Computed values

crystal; space group; system; functional; remark; surface energy [J/m2]
(2 0 -1)-oriented η2-AlCu surface; C2/m; -; r2SCAN; -; 1.50
(0001)-oriented As3GeS6 surface; R3; -; r2SCAN+rVV10; -; 0.19
(1 1 -1)-oriented As3CuSn2 surface; Cc; -; r2SCAN+rVV10; -; 0.73
(1 1 0)-oriented Ba3Bi4KO12 surface; Pmm2; -; r2SCAN; -; 0.68
(2 0 -1)-oriented Ag2Se2Te surface; C2/m; -; r2SCAN+rVV10; -; 0.41
(0 0 1)-oriented CaRh5Ti4 surface; P4/mmm; -; r2SCAN; -; 0.83
(1 0 1)-oriented S2TeZn3 surface; Cc; -; r2SCAN; -; 0.41
(01-12)-oriented GdK2O8RbV2 surface; P-3m1; -; r2SCAN+U; -; 0.52
(0 0 1)-oriented CdCu2S3SeSi surface; Cm; -; r2SCAN+rVV10; may be polar; 1.16
Nb2CuSi2; P4/mbm; (201) surface; r2SCAN; -; 1.76
TlScS2; P63/mmc; (0001) surface; r2SCAN+rVV10; may be polar; 0.94
(1 0 0)-oriented H3O2 surface; C2/c; -; r2SCAN+rVV10; -; 0.30